Computed values

When the InGa2As2Sb(100) surface [I-4m2] (t_film = 10.5 Å) is calculated with HSE12, the calculated E_g (direct) is 1.282 eV.

We ran HSE06 on Mg2CdSe3 [Cc] and found that its calculated E_g (direct) is 2.824 eV.

We ran vdW-DF3-opt2 on the Ag2GeSSe2(100) surface [Cmc21] (t_film = 6.1 Å) and found that its calculated E_g (direct) is 1.166 eV.

When an atomically thin sheet of Sb2S2Te [R3m] (1L) is calculated with rVV10, the calculated E_g (direct) is 1.153 eV.

We ran r2SCAN on YInSe3 [R3c] and found that its calculated E_g (direct) is 1.582 eV.

When an atomically thin sheet of WMoS3Se [P2/m] (2-layer) is calculated with HSE12s, the calculated E_g (direct) is 1.948 eV.

We ran HISS+SOC on the (100) surface of CsRbH2Cl4 [I422] (10.7 Å film) and found that its calculated E_g (direct) is 6.923 eV.

We ran vdW-DF2 on the In2Ga3As3Sb2(010) surface [Cm] (t_film = 4.2 Å) and found that its calculated E_g (direct) is 1.419 eV.

We ran LDA on the Sc4C2SSe(11-20) surface [P-6m2] (t_film = 6.9 Å) and found that its calculated E_g (direct) is 1.046 eV.

We ran sX-LDA on the PbSn2SSe2(110) surface [I4/mmm] (t_film = 14.8 Å) and found that its calculated E_g (direct) is 0.237 eV.

When Ga5P4Sb [I-4] is calculated with r2SCAN+D3(BJ), the calculated E_g (direct) is 1.844 eV.

We ran HSE06 on the (100) surface of Na3H2I [Immm] (8.6 Å film) and found that its calculated E_g (direct) is 4.497 eV.

When In2PSb [C2] is calculated with HSE06, the calculated E_g (direct) is 0.567 eV.

We ran HSE06 on InAl2P3 [Cc] and found that its calculated E_g (direct) is 2.507 eV.

We ran HSE06 on the CdHgSeTe(010) surface [Pmc21] (t_film = 7.7 Å) and found that its calculated E_g (direct) is 1.539 eV.

We ran r2SCAN on Cs2AuCuSe2 [C2/m] and found that its calculated E_g (direct) is 1.744 eV.